Calculated properties

GGA-PBEsol predicts that a neutral Cu monovacancy (4-fold site) in monoclinic AlCu3In2O6 [C2/m] (36 atoms per supercell) (remark: doubtful) has a total magnetic moment per cell of 1 μB.
GGA-PBEsol gives C40 Ge2Nb a volume of 15.8 Å^3/atom.
HSE06 gives a (110) film of KF (about 11 Å thick, with Ag for the outermost K) an electron affinity of 3.70 eV.
GGA-PBE predicts that a sheet of Ge4H (remark: doubtful: the gap is so narrow that the bands may be crossed or inverted) has a calculated direct gap E_g,dir of 0.129 eV.
GGA-PBEsol gives a freestanding sheet of monoclinic NbS2Se2Sn [Pm] (layer count 3) a N(E) within ~0.2 eV of E_F of 0.405 states/eV per atom.
TPSS gives Cl at the Se position in rhombohedral SSeSn2 [R-3m] (14.3% Cl substitution) a calculated highest occupied to lowest unoccupied eigenvalue gap of 0.000 eV.
GGA-PBE gives a (110)-oriented surface of orthorhombic LaOS [Cmce] (t_film = 5.4 Å) an IP of 4.09 eV.
HSE06@PBE predicts that a freestanding sheet of monoclinic Pt2S3Se3Sn [Cm] (layer count 2) (remark: doubtful) has an electron affinity of 4.59 eV.
Measurements on MnPt3 (Pm-3m) find a saturation moment per atom of 1.03 μB (Cu3Au type, 77 K). GGA-PBE gives L12 MnPt3 [Pm-3m] a magnetic moment of 1.10 μB per atom.
GGA-PBE predicts that a (11-20)-oriented surface of trigonal AgW2 [P-3m1] (t_film = 4.6 Å) has an E_vac − E_F of 4.88 eV.
GGA-PBE gives the (010) surface of In4AlP3Sb2 [R3m] (8.6 Å film) an electron affinity of 3.77 eV.
GGA-PBE predicts that a neutral W monovacancy in cubic TiW [Pm-3m] (W-rich limit, 32-atom supercell) has a formation energy of 1.60 eV.
rev-vdW-DF2 predicts that a (11-20) film of GeTe (about 8 Å thick) has an a of 4.364 Å, a b lattice parameter of 7.307 Å, a mean NN distance of 2.805 Å and a thickness excluding van der Waals radii of 6.485 Å.
LDA predicts that SmTe [P63/mmc] has a volume of 31.7 Å^3/atom.
GGA-PBE gives hexagonal SeTeW [P6_3mc] (remark: doubtful: it includes the strain energy of another functional's geometry) a ΔE_f of -0.29 eV per atom.
GGA-PBEsol predicts that a (111)-oriented surface of cubic Pt [Fm-3m] (t_film = 15.9 Å) has a N(E) within ~0.2 eV of E_F of 1.876 states/eV per atom.